Computed values

Task: estimate the r2SCAN+rVV10 result for a neutral Se vacancy in 2H-WSSe in P63mc (24-atom cell).
Answer: average displacement of first-nearest-neighbor atoms away from the defect site -0.064 angstrom and displacement d_max of the most displaced host atom 0.077 angstrom

Task: estimate the r2SCAN+rVV10 result for a (101) slab of tetragonal diiron boride (8.0-Å-thick slab) (remark: doubtful: it includes the strain energy of another functional's geometry).
Answer: γ_surf 2.95 J m-2

Task: estimate the HSE result for Mg2Zn3O5 in Cm.
Answer: calculated widest gap in the density of states around E_F 3.383 eV and calculated HOMO-LUMO energy gap ΔE_HL 3.383 eV
Measurements on Zn0.6Mg0.4O (alloy, wurtzite, P63mc) find an optical gap of 4.35 eV (film, 298 K, approximate, excitonic absorption edge, barrier layers, optical transmittance).

Task: estimate the MACE-MPA-0 (machine-learned potential) result for LaAgCu in P-6m2.
Answer: cell volume per atom 23.2 Å³ per atom

Task: estimate the r²SCAN result for GaAl2As3 in Imm2.
Answer: calculated E_gap 1.72 eV

Q: What does PBE+D3(BJ) give for a sheet of MgPbO2 in P4mm (4 layers) (remark: doubtful)?
A: The ionisation energy is 4.27 eV.

Q: What does GGA-PBEsol give for a (100) slab of beta-cesium chromium trichloride (6.2-Å-thick slab) (remark: not the ground state)?
A: The ionisation energy is 3.07 eV.

Q: What does r²SCAN give for HfTiN2 in P4/mmm?
A: The density of states within about 0.2 eV of the Fermi energy is 0.375 states/eV per atom and the ⟨v_F⟩ is 7.950 10⁵ m/s.